Calculated properties

Crystal & Symmetry & Method & Heat of formation [eV atom⁻¹] \\
\hline
CsLuO2 & P63/mmc & MACE-MPA-0 (machine-learned potential) & -2.81 \\